First-principles data

With DFT-LDA, we obtain for Cd4 S2 Sn1 Te3 (R3m) (remark: doubtful: the gap is so narrow that the bands may be inverted) a direction-averaged hole mass m_h (harmonic mean) of 0.203 mₑ.
With GGA-PBEsol, we obtain for As1 F5 O1 Rb2 (I4mm) (remark: doubtful) a direction-averaged hole mass m_h (harmonic mean) of 4.065 mₑ.
Calculations on Cd3 Mn1 Se4 (P-42m) with HISS yield a direction-averaged hole mass m_h (harmonic mean) of 0.394 mₑ and a highest spin magnetic moment among all atomic sites of 4.607 μ_B.
With r2SCAN+D3(BJ), we obtain for Y2In2Se3S3 (Cm) a direction-averaged hole mass m_h (harmonic mean) of 0.650 mₑ, a highest Γ-point phonon frequency of the simulation cell of 355.9 cm^-1 and an enthalpy of mixing ΔH_mix from the P3m1 end members YInSe3 and YInS3 of 3.905 meV per atom.
With BLYP, we obtain for Ge2 Pb3 Se2 Te3 (R3m) (remark: doubtful) a direction-averaged hole mass m_h (harmonic mean) of 0.199 mₑ.
With MGGAC, we obtain for Al2 Ga1 P2 Sb1 (Cm) (remark: doubtful) a direction-averaged hole mass m_h (harmonic mean) of 0.429 mₑ.
With r2SCAN meta-GGA, we obtain for Ag1 As1 Ga2 Te2 (I-4m2) (remark: doubtful: the gap is so narrow that the bands may be inverted) a direction-averaged hole mass m_h (harmonic mean) of 0.086 mₑ.
With DFT-LDA, we obtain for Cd1 Cu2 S4 Ti1 (I-42m) (remark: doubtful) a direction-averaged hole mass m_h (harmonic mean) of 0.994 mₑ.
Calculations on Al1 Hg1 I1 Te1 (P3m1) with GGA-PBEsol (remark: doubtful: it relaxed to a cell whose proportions differ from the given one's by over 8%) yield a direction-averaged hole mass m_h (harmonic mean) of 0.724 mₑ, a Hill shear modulus of 8.94 GPa, a VRH Young's modulus of 22.38 GPa, a stiffness matrix element C11 of 41.55 GPa and a stiffness matrix element C12 of 11.42 GPa.
Calculations on Hg4 Se5 Sn1 (I-4) with r2SCAN meta-GGA yield a direction-averaged hole mass m_h (harmonic mean) of 1.857 mₑ.
Calculations on LiSrAs (P63/mmc) with DFT-LDA yield a direction-averaged hole mass m_h (harmonic mean) of 0.186 mₑ.
With SCAN+rVV10, we obtain for Cl4 K1 Rb1 Ru1 Se2 (I-4m2) (remark: doubtful: the gap is so narrow that the bands may be inverted) a direction-averaged hole mass m_h (harmonic mean) of 0.557 mₑ.